Simulation summary

crystal, system, functional, remark, ground-state IAO charge of Hf [e]
orthorhombic-phase (100) Hf₀.₅Zr₀.₅O₂ on top of a-SiO₂, Hf atom (bonded to 6 O at 1.94 to 2.59 Å and 1 Si at 2.96 Å; 2.0 Å from the defect's centre; 1.3 Å into the orthorhombic Hf0.5Zr0.5O2 from the interface) at an O vacancy (charge 0; 0.4 Å into the orthorhombic Hf0.5Zr0.5O2 from the interface) in a stack, HSE06, one small model of the interface; the alloy is an ordered stand-in, 1.43
amorphous HfO2 on monolayer WSe2, Hf atom (bonded to 5 O at 2.03 to 2.13 Å; 2.0 Å from the defect's centre; 2.3 Å into the amorphous HfO2 from the interface) at an O vacancy (charge 0; 1.5 Å into the amorphous HfO2 from the interface) in a stack, HSE06 on HSE06+D3(BJ) geometries, one small model of the interface, 1.35
amorphous HfO2 on amorphous InGa3Zn2O8, Hf atom (bonded to 6 O at 2.04 to 2.21 Å; 4.6 Å from the defect's centre; 0.1 Å into the amorphous InGa3Zn2O8 from the interface) at an O vacancy with added N (charge +5; 0.3 Å into the amorphous InGa3Zn2O8 from the interface) in a stack, HSE06, one small model of the interface; includes a wider rearrangement of the stack; atoms move off their sites, 1.60